Task: estimate the r²SCAN result for a neutral Va_N center in Ti4BeN2 (Cmcm, #63) (N-rich conditions).
Answer: formation energy E_f 4.75 eV

Q: What does r²SCAN give for Zr8O3N (C2/m, #12)?
A: The mean atomic volume is 16.2 Å3/atom.

Task: estimate the r²SCAN result for the (131) surface of Zr2S3 (C2/m).
Answer: surface energy 0.61 J m⁻²

Task: estimate the r²SCAN result for Gd2O2Te (I4/mmm).
Answer: crystal elongation from the Wulff construction 1, flatness of the Wulff construction 1.39, fractional area of the dominant set of symmetry-equivalent faces on the Wulff polyhedron 45 %, Wulff-averaged surface energy 0.814 J m⁻², formation energy of a 5 nm nanoparticle -3.055 eV per atom and sphericity Ψ of the equilibrium particle shape 0.90